We ran hybrid DFT (HSE06) on interstitial H in non-crystalline InGaZnO$_4$ (168-atom sample no. 2, Fermi level at the conduction band minimum, against ½H2) (remark: a learned potential made the glass; not checked against measurements) and found that its minimum formation energy among the sites for charge +1 is -0.91 eV, its formation energy E$_f$ at the most favorable site for charge -1, with the -1 state restricted to the hydride is 0.68 eV and its defect formation energy at the lowest-energy site (q = -1, OH beside two trapped electrons) is 0.50 eV.